Computed values

PBEsol on HSE06 geometries predicts that carbon replacing oxygen in A-La2O3 (charge -1, spin 1/2, on the O site with 6 La at a mean 2.73 Å, about D3d symmetry, nucleus: La with 6 O at 2.39 to 2.78 Å and 1 C at 2.73 Å, 2.73 Å from the atom with the most spin, mean of 6 alike) (remark: the isotropic part lacks core polarization) has an isotropic HFCC for lanthanum-139 of 37.0 MHz and an anisotropic HF constant b of ¹³⁹La (defined by A∥ = a + 2b) of 15.6 MHz.